First-principles data

formula, symmetry, system, functional, frequency below which heat is carried in 100 nm grains (50%) [cm-1], frequency below which heat is carried in 100 nm grains (90%) [cm-1]
Ca3CrN3, "Cmcm, no. 63", temp. 600 K, r²SCAN, 105, 241
β-calcium nitride, -, temp. 600 K, r²SCAN, 96, 261
BaGa2Ge2O8, P21/c, at 600 K, r²SCAN, 39, 165
CuNi2IrO6, "R3, no. 146", temp. 300 K, r²SCAN+U, 87, 193
CuIn5Se8, F-43m, at 300 K, r²SCAN+rVV10, 35, 94
MnZr(AsO4)2, I-4m2, at 600 K, r²SCAN+U, 90, 265
Gd2W2O9, "P21/c, no. 14", temp. 600 K, r²SCAN, 51, 265
KMgBi, "P4/nmm, no. 129", temp. 300 K, r²SCAN+rVV10, 44, 116
Cu2ZnSiSe2S2, C2, at 300 K, r²SCAN, 46, 88
β-BaV2(P2O7)2, -, temp. 600 K, r²SCAN+U, 93, 379
Cr2VO5, "I41/amd, no. 141", temp. 600 K, r²SCAN+U, 125, 322
RhTe6I3, "R-3c, no. 167", temp. 300 K, r²SCAN+rVV10, 38, 128
YSeF, P21/m, at 300 K, r²SCAN, 52, 151
BaSrMnSe3, "Pnma, no. 62", temp. 300 K, r²SCAN+rVV10, 50, 113
GeSi2S6, "C2/c, no. 15", temp. 300 K, r²SCAN, 56, 161
Ba6ZrS8, "Fm-3m, no. 225", temp. 600 K, r²SCAN+rVV10, 40, 102